Computed values

RPBE at r2SCAN's lattice run on ordered Hf0.5Zr0.5O2 (space group No. 7), missing O atom paired with Si replacing Hf (VO–SiHf), polar o-phase, alternating Hf/Zr (001) layers, q = -2, 3-coordinate O site, defect point group C1 finished: interatomic distance d_Si–O from the defect Si, averaged over 2 adjacent O atoms = 1.749 angstrom
r2SCAN run on polar orthorhombic HfO2 (space group No. 29), missing O atom paired with Si replacing Hf (VO–SiHf), C1-symmetric defect at the 3-fold O site, q = 0 finished: interatomic distance d_Si–O from the defect Si, averaged over 2 adjacent O atoms = 1.751 angstrom, net integrated spin magnetization = 0 μ_B